Task: estimate the HISS result for an O vacancy with added H near the interface of amorphous Al2O3 on bixbyite In2O3(001) (2.4 Å into the bixbyite In2O3 from interface 1) (remark: one site in one model; the passivant doesn't stay bonded at the defect; its depth differs with its charge; the same calculation in HSE06 missed its lab check).
Answer: (+3/+1) charge-transition level measured from the valence-band top of bixbyite In2O3 3.02 eV